Computed values

Crystal & Symmetry & Theory & Result \\
\hline
PtBa$_{4}$As & I4/mcm, no. 140 & r2SCAN meta-GGA & partial DOS of Ba 5d states at E$_{F}$ per eV and Ba atom 0.54; partial DOS of Pt 5d states at E$_{F}$ per eV and Pt atom 0.086; partial DOS of As 4s states at E$_{F}$ per eV and As atom 0.020; partial DOS of As 4p states at E$_{F}$ per eV and As atom 0.29 \\
MoV$_{2}$Ti & P4/mmm, no. 123 & r2SCAN meta-GGA & partial DOS of Ti 3d states at E$_{F}$ per eV and Ti atom 1.01; partial DOS of V 3d states at E$_{F}$ per eV and V atom 1.05; partial DOS of Mo 4d states at E$_{F}$ per eV and Mo atom 0.51 \\
Au$_{4}$ScSi$_{2}$ & Cmmm, no. 65 & r2SCAN meta-GGA & partial DOS of Sc 3d states at E$_{F}$ per eV and Sc atom 0.60; partial DOS of Au 5d states at E$_{F}$ per eV and Au atom 0.079; partial DOS of Si 3p states at E$_{F}$ per eV and Si atom 0.22 \\
Ir$_{6}$Ca$_{3}$P$_{5}$ & Pmmn, no. 59 & r2SCAN meta-GGA & partial DOS of Ca 3d states at E$_{F}$ per eV and Ca atom 0.22; partial DOS of Ir 5d states at E$_{F}$ per eV and Ir atom 0.36; partial DOS of P 3p states at E$_{F}$ per eV and P atom 0.24 \\